Simulation summary

amorphous 3:2:1 indium-gallium-zinc oxide, O atom (bonded to 1 In, 1 Ga and 2 Zn at 1.82 to 2.36 Å), defect-free, melt-quenched sample 8 / r2SCAN with semicore states (remark: such values missed their lab check; a learned potential made the glass) / oxygen-17 quadrupolar coupling C_Q -2.89 MHz
amorphous gallium zinc oxide with an atomic Ga:Zn ratio of 1:1, O atom (bonded to 2 Ga and 1 Zn; 2.97 Å from the defect) at interstitial H (charge -1; as a hydroxyl; nearest metals Ga at 2.3 Å, Zn at 2.4 Å, Zn at 2.6 Å, Zn at 2.7 Å and Zn at 2.9 Å) / r2SCAN (remark: such values missed their lab check; a learned potential made the glass; metals trap two of the electrons) / oxygen-17 quadrupolar coupling C_Q 4.79 MHz / η_Q 0.74
reaction MoO₂Br₂ + CH₃C(O)OH → MoO₂(CH₃C(O)O)Br + HBr in the gas phase / PBE0-D3(BJ)//ωB97X-D3(BJ) (remark: the same calculation in ωB97M-V missed its lab check on activation energies) / activation enthalpy at 298 K relative to the separated reactants on the singlet surface 28.6 kJ/mol
monoclinic HfO₂, vacancy–Nb defect pair (V_{O}–Nb_{Hf}), charge -1, spin 1, on the O site with 4 Hf at a mean 2.20 Å, about C1 symmetry, nucleus: Hf with 6 O at 2.00 to 2.27 Å, 3.28 Å from the atom with the most spin / DD-PBE0 on HSE06 geometries / N↑ − N↓ in the atom's Voronoi cell -0.006 electrons
AlN, Zn–Be defect pair (Zn_{Al}–Be_{Al}), -1 charge state, S = 1/2, symmetry close to Cs / DD-PBE0 on HSE06 geometries / spin population summed over all Al atoms 0.01 electrons / spin population summed over all Be atoms -0.01 electrons / spin population summed over all N atoms 0.95 electrons / spin population summed over all Zn atoms 0.05 electrons
alpha-cristobalite SiO₂ (101) surface, single silanol coverage 4.9 /nm², reaction O-SiMe2(NMe2)* + O3 → O-SiMe(NMe2)(CH2-OOOH)* (oxidant's insertion; following O-H* + SiMe2(NMe2)2 → O-SiMe2(NMe2)* + HNMe2; the grafted Si is bonded to one O of the surface), surface cell area 1.63 nm² / rev-vdW-DF2//r2SCAN+rVV10 (remark: not checked against measurements; an electron probably moves on adsorption; one determinant describes ozone poorly; the surface has already gained unpaired spins) / forward barrier, highest climb from a minimum to a saddle point 1.07 eV
bare Mo(110), band of the rock of CH3 bonded to three Mo (the higher in wavenumber of 2 such; one mode per cell) at the reacting site after the step Pt(MeCp)Me3 → Pt(MeCp)Me2* + Me*, 1.1 nm² cell / PBEsol (remark: such values missed their lab check in r2SCAN+rVV10; other bonds also changed, which the equation doesn't show; the product may have lower forms) / harmonic frequency ω 674 cm^-1
amorphous 3:1:1 indium-gallium-zinc oxide, O atom (bonded to 2 In and 1 Ga; 2.93 Å from the defect) at an O vacancy holding one H (charge +1; as H on metal; the missing O was bonded to 2 In and 1 Ga; nearest metals Ga at 1.8 Å, In at 2.1 Å, In at 2.6 Å, In at 3.2 Å and In at 3.7 Å) / LAK on r2SCAN geometries (remark: such values missed their lab check; a learned potential made the glass) / oxygen-17 quadrupolar coupling C_Q 5.63 MHz
nitrided SiO₂ on Si₀.₇₅Ge₀.₂₅(110) strained to the Si lattice constant, Si atom (bonded to 2 Si at 2.34 to 2.38 Å and 1 Ge at 2.40 Å; 0.0 Å from the defect's centre; 0.3 Å into the Si0.75Ge0.25 from the interface) at a Si dangling bond (backed by two Si and one Ge) (charge -1; 0.3 Å into the Si0.75Ge0.25 from the interface) in a stack / r2SCAN ΔSCF on HSE06 geometries (remark: atoms' shifts narrowly missed their lab check; one small model of the interface; the frozen core made Si's shifts 12% too large in test molecules) / Si 2p binding energy minus its average over interior sites of the Si₀.₇₅Ge₀.₂₅ without the defect -1.45 eV
an O vacancy with added F near the interface of SiO2 on the polar faces of 4H-SiC, 3.1 Å into the amorphous SiO2 from interface 1, the Si face, (0001), of 4H-SiC against SiO2 / TASK (remark: one site in one model; the same calculation in HSE06 missed its lab check) / Fermi level above the 4H-SiC VBM at which charge states +1 and 0 have equal formation energy 1.96 eV / Fermi level above the 4H-SiC VBM at which charge states 0 and -1 have equal formation energy 2.94 eV
C-type Y₂O₃, Hf–Hf defect pair (Hf_{Y}–Hf_{Y}), charge 0, on the Y site with 6 O at 2.25 to 2.33 Å, atom: O with 1 Hf at 2.02 Å and 2 Y at 2.24 to 2.30 Å, 2.0 Å from the defect / r2SCAN / O Bader charge q (ground state) -1.40 e / Δq_Bader(O) relative to the pristine bulk 0.07 e
amorphous indium gallium oxide with an atomic In:Ga ratio of 1:5, O atom (bonded to 1 In and 2 Ga; 2.60 Å from the defect) at interstitial H (charge -1; as H on metal; nearest metals In at 1.8 Å, In at 2.0 Å, Ga at 2.8 Å, Ga at 2.8 Å and In at 3.2 Å) / r2SCAN (remark: not checked against measurements; a learned potential made the glass; usually not the lowest form at this charge; includes a lasting rearrangement of the glass; without the cell's charged background, about 0.2 eV higher per unit of positive charge; with the core hole its sign may differ) / O 1s BE shift (initial state only) vs. mean O BE of the defect-free film 0.11 eV / initial-state oxygen 1s core-electron binding energy minus that of the same atom without the defect 0.11 eV